Calculated properties

At the r2SCAN+rVV10 level, monoclinic Ti₂VSe₆ in No. 12 shows a N(E) within ~0.2 eV of EF of 0.387 states/eV per atom, a degree of spin polarisation around EF of 67.72 % and a largest single-site spin moment (m_max) of 1.386 Bohr magnetons. According to HLE17, tetragonal Y₂Pt₂In in No. 127 (remark: doubtful) has a N(E) within ~0.2 eV of EF of 0.556 states/eV per atom. At the r2SCAN level, tetragonal FeNiPt₆ in No. 139 shows a N(E) within ~0.2 eV of EF of 0.625 states/eV per atom, a degree of spin polarisation around EF of -25.45 % and a largest single-site spin moment (m_max) of 3.435 Bohr magnetons. At the vdW-DF3-opt2 level, YNbGe in I4/mmm shows a N(E) within ~0.2 eV of EF of 1.134 states/eV per atom. At the LDA (VWN) level, Nb5Ta in P-62m (on the lattice of Hf5Ta) shows a N(E) within ~0.2 eV of EF of 1.840 states/eV per atom. According to r2SCAN, tetragonal NbNi in No. 123 (fixed NbPd cell) has a N(E) within ~0.2 eV of EF of 0.914 states/eV per atom, a Fermi-surface average of vF of 4.192 10⁵ m/s, a degree of spin polarisation around EF of -4.45 % and a largest single-site spin moment (m_max) of 0.268 Bohr magnetons. According to PBEsol+SOC, Cr2Mn4Al3 in P-3m1 has a N(E) within ~0.2 eV of EF of 0.609 states/eV per atom. According to r2SCAN, monoclinic Y₂Au₆Al in No. 12 has a N(E) within ~0.2 eV of EF of 0.364 states/eV per atom. At the rVV10 level, trigonal VTiMoS₆ in No. 156 (remark: doubtful: the average over energy may be far from the value at the Fermi level itself, and can even change the other way) shows a N(E) within ~0.2 eV of EF of 0.376 states/eV per atom. At the PBEsol level, anti-CdI2-type Ti2O in P-3m1 (+0.5% uniaxial strain along [0001]) shows a N(E) within ~0.2 eV of EF of 0.366 states/eV per atom, a Fermi-surface average of vF of 3.707 10⁵ m/s, a strain-induced change in total energy of 0.255 meV per atom and a uniaxial stress (tension positive) of 1.451 GPa. According to r2SCAN, hexagonal HfZrB₄ in No. 191 ((10-10) plane strained biaxially by -3%) has a N(E) within ~0.2 eV of EF of 0.096 states/eV per atom, a strain-induced change in total energy of 37.62 meV per atom and a ⟨σ∥⟩ (tension positive) of -21.04 GPa. At the AM05 level, cubic Ca₃RhO₆ in No. 225 shows a N(E) within ~0.2 eV of EF of 0.713 states/eV per atom. At the r2SCAN level, orthorhombic Mn₃Ir₄Ga in No. 47 ((001) plane strained biaxially by -0.8%) shows a N(E) within ~0.2 eV of EF of 0.717 states/eV per atom, a degree of spin polarisation around EF of 21.77 % and a largest single-site spin moment (m_max) of 3.422 Bohr magnetons. At the HSE06 level, orthorhombic Sc₃HfN₄ in No. 65 shows a N(E) within ~0.2 eV of EF of 0.115 states/eV per atom. At the HSE12s level, NaCl-type HgSe shows a N(E) within ~0.2 eV of EF of 0.418 states/eV per atom and a Fermi-surface average of vF of 5.949 10⁵ m/s. At the PBEsol level, hexagonal Co₇Ni in No. 187 (fixed Co₇Pd cell) shows a N(E) within ~0.2 eV of EF of 0.880 states/eV per atom, a degree of spin polarisation around EF of -62.75 % and a largest single-site spin moment (m_max) of 1.631 Bohr magnetons.